HoWO4Cl in C2/m / r2SCAN shifted to the HSE06 gap (remark: 4f levels left out) / threshold energy for direct absorption of 1 per micrometer 5.13 eV / calculated excess of the optical onset over the energy gap 0.67 eV / threshold energy for direct absorption of 10 per micrometer 5.81 eV / direct-transition absorption coefficient α(589 nm) 0.00 per μm / maximum theoretical PV efficiency for a 0.5-micrometer-thick absorber (direct absorption only) 0.0 %